Q: What does PBEsol on HSE06 geometries give for aluminum-site beryllium next to a missing aluminum atom in aluminum nitride (AlN) (charge -1, spin 3/2, about Cs symmetry, nucleus: Al with 4 N at 1.87 to 1.91 Å, 3.67 Å from the atom with the most spin, mean of 2 alike) (remark: a state with opposed spins is lower; the ground state is unsure; the isotropic part lacks core polarization)?
A: The isotropic component of the aluminum-27 hyperfine interaction is -7.49 MHz and the ²⁷Al dipolar hyperfine coupling b (A∥ = a_iso + 2b) is 0.32 MHz.

Q: What does rev-vdW-DF2 give for a single Pd adatom on β-Si3N4(10-10) with 4.5 NH2 and 4.5 NH per nm² (not reacted with the substrate) (remark: the same calculation in r2SCAN+rVV10 missed its lab check; may include a change of the surface itself)?
A: The −E_ads, relative to the free atom (positive for stable adsorption) is 1.67 eV.

Task: estimate the PBEsol on HSE06 geometries result for C on O's site next to Zr on Hf's site in monoclinic HfO2 [P21/c] (charge +3, spin 1/2, on the O site with 3 Hf at a mean 2.08 Å, about C1 symmetry, nucleus: C with 2 O at 1.38 to 1.40 Å, 2 Hf at 2.31 to 2.45 Å and 1 Zr at 2.63 Å, part of the defect and with the most spin).
Answer: isotropic ¹³C hyperfine coupling constant 73.7 MHz, ¹³C anisotropic hyperfine parameter b (A∥ = a + 2b) 52.3 MHz and integrated spin magnetization in the atom's Voronoi volume 0.489 electrons

Q: What does DFT-r2SCAN give for a Ga atom (bonded to 5 O; 3.57 Å from the defect) at interstitial H (charge +1; as a hydroxyl; nearest metals Ga at 2.5 Å, In at 2.6 Å, Ga at 2.6 Å, Ga at 2.7 Å and In at 2.8 Å) in amorphous In-Ga mixed oxide with a molar In-to-Ga ratio of 1:5 (remark: such values missed their lab check; a learned potential made the glass)?
A: The quadrupole interaction constant C_Q of the ⁷¹Ga nucleus is 14.3 MHz and the ηQ is 0.42.

Task: estimate the DD-PBE0 on HSE06 geometries result for a silicon-on-hafnium antisite defect next to a silicon-on-hafnium antisite defect in hafnium orthosilicate (HfSiO4) [I41/amd, tetragonal] (charge +3, spin 3/2, about C1 symmetry, nucleus: Si with 4 O at 1.60 to 1.67 Å, part of the defect, 4.03 Å from the atom with the most spin) (remark: the isotropic part lacks core polarization).
Answer: Si-29 contact hyperfine constant 0.09 MHz and A_dip(²⁹Si) (A∥ = A_iso + 2A_dip) -0.18 MHz

Task: estimate the RPBE-D3//r²SCAN+rVV10 result for CoCp(CO)2 adsorbed on bare In0.5Ga0.5As(110) (intact molecule, surface coverage 0.69 nm^-2) (remark: the same calculation in r2SCAN+rVV10 missed its lab check; the alloy is an ordered stand-in).
Answer: binding energy to the surface (negative if bound) -0.75 eV

Task: estimate the optB88-vdW on rev-vdW-DF2 geometries result for an ordered monolayer of the phosphonic acid C8H19O3P (R-PO(OH)2 → RPO3H* + H*, R = octyl, H* on a surface anion) on clean (100) facet of MgO (4.55 molecules per square nanometre, with 2 in the computational cell) (remark: this kind of calculation missed its lab check; such changes were mostly too negative; protons moved, so the layer isn't quite the equation's product; the molecules pull a cation off the surface, and may etch it).
Answer: work function shift relative to the uncoated surface, from the vacuum potential step in the absence of band bending 0.08 eV

Q: What does RPBE//rev-vdW-DF2 give for CN at Al-terminated ZrAl3(110) (D0₂₃ phase) (remark: the same calculation in rev-vdW-DF2 missed its lab check)?
A: The E_f [CH4(g)/NH3(g)/H2(g) reference] is 2.33 eV.

Q: What does rev-vdW-DF2 give for the band of the antisymmetric deformation of CH3 bonded to Pt (4 modes per cell) at the reacting site after the step Pt(MeCp)Me3 → Pt(MeCp)Me2* + Me* on p(2×2)-O on Ru(0001) at a quarter monolayer in hcp hollows (lateral cell size 1.0 nm²) (remark: such values missed their lab check in r2SCAN+rVV10; the product may have lower forms)?
A: The harmonic vibrational frequency (intensity-weighted average) is 1401 cm^-1.

Q: What does r²SCAN+rVV10//rev-vdW-DF2 give for the reaction Rh(EtCp)(cod)* → Rh(cod)* + (EtCp)* on Rh(211) precovered with 1.1 (EtCp) per nm² (1.78 nm² cell, cod: 1,5-cyclooctadiene) (remark: the same calculation in rev-vdW-DF2 missed its lab check on clean surfaces' barriers; an adsorbate's ring lies on the surface, and has nearly left its metal; the slab's lower magnetic state isn't used)?
A: The activation energy from the adsorbed reactant is 0.08 eV.

Q: What does LAK on r²SCAN geometries give for an O atom (bonded to 2 In and 2 Ga; 3.04 Å from the defect) at an O vacancy holding one H (charge -1; as H on metal; the missing O was bonded to 1 In, 1 Ga and 1 Zn; nearest metals In at 1.6 Å, Zn at 1.9 Å, Ga at 2.1 Å, Ga at 3.1 Å and Ga at 3.3 Å) in amorphous In-Ga-Zn oxide (In:Ga:Zn = 1:2:1) (remark: such values missed their lab check; a learned potential made the glass; it may ionize in a larger cell; metals trap two of the electrons, and in HSE06 such forms are almost never as stable as charge +1; includes a lasting rearrangement of the glass)?
A: The ¹⁷O quadrupolar coupling constant C_Q is 2.58 MHz.

Q: What does rev-vdW-DF2 give for Pt4 adsorbed on single-layer 1T-PtSe2 (most stable configuration found, no reaction with the surface) (remark: the same calculation in r2SCAN+rVV10 missed its lab check; rests on an intact structure that is metastable against reacting with the surface)?
A: The binding energy per atom relative to isolated adatoms (positive = bound) is 0.81 eV, the single-atom removal energy, referenced to an isolated adatom on the surface is 1.50 eV, the energy per atom relative to the bulk metal is 1.88 eV and the energy required to break up into separate 2- and 2-atom clusters on the surface is 2.02 eV.

Q: What does r²SCAN+rVV10 give for the band of the C-C stretch of CH bonded to two C (the higher in wavenumber of 2 such; one mode per cell) at the reacting site after the step O-H* + Hf(MeCp)2Me(OMe) → O-Hf(MeCp)2(OMe)* + CH4 on hydroxylated α-Al2O3(0001) surface with 15.3 bridging OH groups per nm² (lateral cell size 1.4 nm²) (remark: the product may have lower forms)?
A: The contribution of the assigned motion to the band is 61 %.

Task: estimate the DFT-r2SCAN result for aluminum-site platinum in ordered In0.125Al0.875N [Cm, monoclinic] (ordered alloy, Wyckoff position 2a, coordinated by 4 N at an average distance of 1.91 Å).
Answer: distance between Pt and its nearest neighbor N in the +2 charge state 2.00 angstrom, off-center distance of the Pt dopant, charge state +2 0.01 angstrom, distance between Pt and its nearest neighbor N in the +1 charge state 2.03 angstrom, off-center distance of the Pt dopant, charge state +1 0.02 angstrom, distance between Pt and its nearest neighbor N in the 0 charge state 2.13 angstrom and off-center distance of the Pt dopant, charge state 0 0.08 angstrom

Task: estimate the r²SCAN+rVV10//rev-vdW-DF2 result for the reaction Hf(N(CH3)2)2* + H* → Hf(N(CH3)2)* + HN(CH3)2* on Hf/N-terminated HfN(100) (remark: this method puts whole depositions too far uphill).
Answer: ΔE_rxn (species adsorbed separately) 1.95 eV

Q: What does r²SCAN+rVV10 give for the etch step CF3I(g) → I and CF3, at the surface (CF3I breaking its C-I bond) on 2D MoS2 monolayer with one top S in 16 removed (periodic slab with a lateral area of 1.40 nm²)?
A: The change in surface-normal dipole per cell with products adsorbed vs. the pre-reaction surface (outward positive) is -0.25 e Å.